HSE06+D3 predicts that Cu₃SnO₅ (space group P1, triclinic) has a cell volume per atom of 11 Å^3/atom.

DFT (r2SCAN) predicts that BaFe2O4 (space group Cmc21) has a bulk elastic modulus of 74 GPa.

DFT (r2SCAN) gives aluminum phosphate (AlPO₄) (space group P1, triclinic) a ρ of 2.58 g/cc, a ΔE vs. competing phases of 370 meV per atom and a cohesive energy per atom of 5.55 eV per atom. Experiment gives AlPO4 (berlinite, P3121) a density of 2.62 g/cm³ (calculated from X-ray cell).

DFT (r2SCAN) predicts that Mg₃Co₂ (space group P4₁32, cubic) has a formation energy from the elements of 0.1 eV per atom.

DFT (r2SCAN) gives the (10-11) surface of NiPd3S (space group R-3c) (no spin) a surface energy σ of 1.1 J/m^2.

DFT (r2SCAN) gives SrLaFeRuO6 (space group P21) a maximum local magnetic moment of 3.75 μB, a magnetization of 0.00 T and a ferromagnetic stabilization energy relative to the lowest competing magnetic order of -67 meV per magnetic atom.

DFT (r2SCAN) gives Mg2InRuO6 (space group R3) a G of 78 GPa and a Young's modulus of 201 GPa.

hybrid DFT (HSE06) gives HgGeSb₂ (space group I4̄2d, tetragonal) a calculated energy gap of 0.0 eV.

DFT (r2SCAN) predicts that MnCo₂P (space group Fm3̄m, cubic) has a formation energy from the elements of -0.3 eV per atom.

DFT (r2SCAN) predicts that WGa (space group C2/m, monoclinic) has a formation energy from the elements of 0.0 eV per atom.

DFT (r2SCAN) predicts that TaMoMn4 (space group F-43m) has a ρ of 9.77 g/cc, a ΔE vs. competing phases of 110 meV per atom, a cohesive energy per atom of 4.38 eV per atom and a density of states at the Fermi level of 1.03 per eV per atom.

r2SCAN+U gives a (100)-oriented surface of Fe₂O(O₂)₂ (space group I422, tetragonal) a surface energy σ of 0.7 J/m^2.

DFT (r2SCAN) predicts that Y₂SnBi (space group Cmcm, orthorhombic) has a cell volume per atom of 30 Å^3/atom.

hybrid DFT (HSE06) gives Na₂IrO₄ (space group Pbca, orthorhombic) (remark: the magnetic order is undecided) a net magnetization of 0.0 μ_B/atom.

DFT (r2SCAN) gives MnCo₂B₄ (space group Immm, orthorhombic) a calculated energy gap of 0.0 eV.

DFT (r2SCAN) predicts that CrGe₄ (space group C2, monoclinic) has a ρ of 6.18 g/cc, a cohesive energy per atom of 3.54 eV per atom and a density of states at the Fermi level of 0.342 per eV per atom.

r2SCAN+rVV10 gives SnSb₂O₇ (space group C222₁, orthorhombic) a formation energy from the elements of -1.6 eV per atom.

DFT (r2SCAN) gives Ir5In (space group P2/m) (no spin) a ρ of 19.85 g/cc, a cohesive energy per atom of 6.30 eV per atom and a density of states at the Fermi level of 0.875 per eV per atom.

DFT-PBEsol predicts that MnFe₂B (space group Pnma, orthorhombic) has a net magnetization of 0.9 μ_B/atom.

DFT (r2SCAN) gives Ba₅CuC₂O₂ (space group Pm, monoclinic) a ρ of 4.60 g/cc, a ΔE vs. competing phases of 52 meV per atom, a cohesive energy per atom of 4.61 eV per atom and a density of states at the Fermi level of 0.22 per eV per atom.

r2SCAN+rVV10 predicts that a (221)-oriented surface of Cu₃In₃Ga₂P₂S₆ (space group P4̄2c, tetragonal) (remark: may be polar) has a surface energy σ of 0.9 J/m^2.

DFT (r2SCAN) predicts that CoAl₂ (space group Fddd, orthorhombic) has a G of 30 GPa and a Young's modulus of 84 GPa.

r2SCAN+rVV10 predicts that Rb₂GeS₃ (space group C2/m, monoclinic) has a formation energy from the elements of -1.1 eV per atom.

DFT (r2SCAN) gives a (111̄)-oriented surface of NaCa₂YFe₂Nb₂O₁₂ (space group Cc, monoclinic) a surface energy σ of 1.2 J/m^2.